amorphous HfO2 slab, bare before O was replaced by 2 Cl at 5.0 per nm², recoil ejection of HfCl4 from the surface, HfCl4 with its bridging ligands kicked collectively along the outward normal, 1 Hf–O + 1 Hf–Cl + 1 Cl–Hf bonds to the surface, Hf depth 1.94 Å below the top atom, cell area 1.19 nm², 0 K by r2SCAN+rVV10 on r2SCAN geometries (remark: not checked against measurements; a learned potential made the glass) → frozen-fragment dissociation energy for loss of neutral HfCl4 4.47 eV
Rh (space group Fm-3m), cleavage through a sheet of Ca on Rh sites in the (111) plane, 4.0 Ca per nm² or 1 per 4 primitive cells of the plane, neutral cell, cut between atomic planes 2.19 Å apart by r²SCAN (remark: this method missed its lab check; r2SCAN probably overstates the clean faces' magnetism) → change in relaxed cleavage energy per calcium atom (energy of segregation from the crystal to the cleaved surface, negative means embrittlement) -1.87 eV, relative change in relaxed cleavage energy compared with the pristine crystal -26.3 %
molybdenum hemicarbide (Mo2C) (space group Pbcn), germanium substituting for molybdenum (GeMo), chemical-potential range limited by precipitation of the pure elements or by vacancies forming spontaneously, without other compounds as competing phases by r²SCAN (remark: not checked against measurements) → Ge impurity formation energy in the Mo-rich limit, referenced to bulk Ge 2.97 eV, Ge impurity formation energy in the C-rich limit, referenced to bulk Ge 2.71 eV
cleavage of ZrBr4* into ZrBr3* + Br* on a D0₂₃ ZrAl3(110) slab terminated by Al by RPBE//rev-vdW-DF2 → forward activation barrier from the adsorbed reactant 0.62 eV, transition-state energy referenced to the vapour-phase reactant -0.53 eV
niobium(IV) carbide (NbC) (space group Fm-3m), zinc diffusing by the vacancy mechanism, on the C sublattice, in a pair with one C vacancy by optB86b-vdW on r2SCAN geometries (remark: the same calculation in r2SCAN missed its lab check) → activation energy of diffusion at a fixed vacancy concentration 2.77 eV
monoclinic HfO2(001) on amorphous SiO2, Hf atom (bonded to 5 O at 1.90 to 2.19 Å; 2.1 Å from the defect's centre; 1.7 Å into the monoclinic HfO2 from the interface) at an O vacancy (charge 0; 3.5 Å into the monoclinic HfO2 from the interface) in a stack by HSE06 (remark: one small model of the interface) → q_IAO(Hf) in the ground state 1.21 e
gaseous TeO2F, name: fluorodioxotellurium by binary-encounter-Bethe (BEB) theory on G0W0 levels//ωB97X-D3(BJ) (remark: not checked against measurements) → k_iz (Maxwellian, T_e = 2 eV) 8.8e-17 m³/s, k_iz (Maxwellian, T_e = 3 eV) 9.4e-16 m³/s, k_iz (Maxwellian, T_e = 5 eV) 7.6e-15 m³/s, k_iz (Maxwellian, T_e = 10 eV) 4.6e-14 m³/s
gas-phase dissociative electron attachment e⁻ + Mn(EtCp)(OH) → Mn(EtCp) + OH⁻ by r2SCAN-D4//ωB97X-D3(BJ) (remark: not checked against measurements) → E_th (thermochemical, 0 K) 2.44 eV